Calculated properties

| Formula | System | Theory | Remark | Log10 of the rate constant of the reaction from the adsorbed state in s⁻¹ (250 °C) |
|---|---|---|---|---|
| amorphous SiO2 with 4.1 OH per nm² | reaction [C2H3O2]* + Ru(dmpd)2 → dmpd* + [C2H3O2]Ru(dmpd) (Ru(dmpd)2 = bis(2,4-dimethylpentadienyl)ruthenium) at a full inhibitor layer of acetic acid (bound by AcOH + OH* → C2H3O2* + H2O; 3.4 per nm²), less one molecule per cell,, 1.45 nm² cell, gas at 10 Pa | transition-state theory on HSE06-D3(BJ)//r²SCAN+rVV10 | not checked against measurements; a higher saddle may lie on the way; a lower path may exist; from a constrained structure, not a true saddle; one patch of a glass that a learned potential made; the slab has a lower form; with estimated vibrations | -28.2 |
| OH-terminated amorphous Al2O3 (7.2 OH nm⁻²) | reaction O-[C3H9Si]* + GaCl3 → O-GaCl2* + [C3H9Si]Cl at a full inhibitor layer of (dimethylamino)trimethylsilane (bound by SiMe3(NMe2) + H* → SiC3H9* + C2H7N; 2.7 per nm²), 10 Pa gas pressure, 1.11 nm² cell | transition-state theory on optB88-vdW//r²SCAN+rVV10 | not checked against measurements; one patch of a glass that a learned potential made; the slab has a lower form; with estimated vibrations | -1.6 |
| OH-terminated amorphous HfO2 (6.7 OH nm⁻²) | reaction Hf(NMe2)4 → HfC8H24N4(H)* (in which the surface's O-H bond parts, with what it took from the surface in brackets; Hf(NMe2)4 = tetrakis(dimethylamido)hafnium) at a full inhibitor layer of chlorotrimethylsilane (bound by SiMe3Cl + H* → SiC3H9* + HCl; 2.5 per nm²), less one molecule per cell,, 10 Pa gas pressure, 1.19 nm² cell | transition-state theory on rev-vdW-DF2//r²SCAN+rVV10 | not checked against measurements; one patch of a glass that a learned potential made; with estimated vibrations | 7.4 |
| amorphous Si3N4 with 4.3 NH2 and 4.3 NH per nm² | reaction benzotriazole → C6H4N3* + H* (by N-H scission, opening one of the surface's Si-N bonds), 1.16 nm² cell, gas at 10 Pa | transition-state theory on ωB97M-V//r²SCAN+rVV10 | r2SCAN+rVV10 missed its lab check on sticking probabilities; its edge-sharing tetrahedra may be unusually reactive; one patch of a glass that a learned potential made; the slab has a lower form; with estimated vibrations | 7.8 |
| clean Ru(0001) | reaction RuO4 → RuO4* (between the inhibitors) at a full inhibitor layer of butylphosphonic acid (bound by BuPO3H2 → PC4H10O3* + ½ H2; 5.7 per nm²), less one molecule per cell,, 10 Pa gas pressure, 1.57 nm² cell | transition-state theory on optB88-vdW//r²SCAN+rVV10 | not checked against measurements; from a constrained structure, not a true saddle; other bonds change too; the adsorbed precursor is ionized, so this holds only at about one per cell; the reference layer relaxed to a lower form; the top may be a constrained point on the way into the layer; with estimated vibrations | 10.4 |
| clean W(110) | reaction [C4H12NSi]* + HfCp(NMe2)3 → NMe2* + [C4H12NSi]Hf(C5H5)(NMe2)2* (HfCp(NMe2)3 = (cyclopentadienyl)tris(dimethylamido)hafnium) at a full inhibitor layer of bis(dimethylamino)dimethylsilane (bound by SiMe2(NMe2)2 → SiC4H12N* + C2H6N*; 1.3 per nm²), 10 Pa gas pressure, 1.48 nm² cell | transition-state theory on rev-vdW-DF2//r²SCAN+rVV10 | not checked against measurements; from a constrained structure, not a true saddle; with estimated vibrations | -29.3 |